DFT results

When cleavage along a (111) plane doped with Pb at Cu sites in Cu (space group #225) (4.52 Pb atoms/nm² (1 per 4 primitive surface cells), charge-neutral supercell, cleaved between atomic layers 2.06 Å apart) is calculated with r2SCAN+rVV10 on r2SCAN geometries (remark: not checked against measurements), the relaxed work of separation (both faces together) is 1.848 J/m².